DFT results

1. AlKSiS4 in I-4, no. 82: LDA largest squared coupling factor of the thickness-shear mode 6.2 %, maximum e31,f 0.38 C/m², maximum energy harvesting figure of merit e31,f²/ε 2.3 GPa
2. Sm4O4Se3 in Amm2, no. 38: r²SCAN largest squared coupling factor of the thickness-shear mode 41.6 %
3. NaTaO3 in R3c: PBEsol largest squared coupling factor of the thickness-shear mode 8.5 %, maximum e31,f 2.84 C/m², maximum energy harvesting figure of merit e31,f²/ε 7.8 GPa
4. Na2CaSiO4 in Pc: PBEsol largest squared coupling factor of the thickness-shear mode 22.1 %, maximum e31,f 0.85 C/m², maximum energy harvesting figure of merit e31,f²/ε 11.1 GPa
5. Hf3GeO8 in I-42m, no. 121: PBEsol largest squared coupling factor of the thickness-shear mode 55.9 %, maximum e31,f 5.27 C/m², maximum energy harvesting figure of merit e31,f²/ε 82.1 GPa
6. Li2CaSiO4 in Cm: PBEsol largest squared coupling factor of the thickness-shear mode 19.8 %, maximum e31,f 1.52 C/m², maximum energy harvesting figure of merit e31,f²/ε 22.0 GPa
7. Na2SO4·H2O in P1, no. 1: PBEsol largest squared coupling factor of the thickness-shear mode 11.0 %, maximum e31,f 0.34 C/m², maximum energy harvesting figure of merit e31,f²/ε 2.6 GPa
8. HgLi2Cl4 in I-42m, no. 121: PBEsol largest squared coupling factor of the thickness-shear mode 15.3 %, maximum e31,f 0.34 C/m², maximum energy harvesting figure of merit e31,f²/ε 1.7 GPa
9. rhombohedral RbGeI3 in R3m: r2SCAN+rVV10 largest squared coupling factor of the thickness-shear mode 18.2 %
10. CaLi2GeO4 in I-42m, no. 121: PBEsol largest squared coupling factor of the thickness-shear mode 24.5 %, maximum e31,f 1.91 C/m², maximum energy harvesting figure of merit e31,f²/ε 31.6 GPa
11. KBH4 in P63mc, no. 186: r²SCAN largest squared coupling factor of the thickness-shear mode 21.4 %
12. KIO3 in P1, no. 1: r²SCAN largest squared coupling factor of the thickness-shear mode 14.1 %, maximum e31,f 0.40 C/m², maximum energy harvesting figure of merit e31,f²/ε 1.8 GPa
13. Na5PS4Cl2 in Amm2, no. 38: r2SCAN+rVV10 largest squared coupling factor of the thickness-shear mode 54.7 %
14. NaSnCl3 in R3c: r2SCAN+rVV10 largest squared coupling factor of the thickness-shear mode 38.5 %